Calculated properties

r²SCAN predicts that the vanadium interstitial in TiSi [Pnma] has a q_Bader(V) of 0.14 e, an atomic magnetic moment of vanadium of 0 μB, a defect relaxation volume of 18.8 Å³, a closest V-Ti contact of 1.87 Å and a closest V-Si contact of 2.21 Å.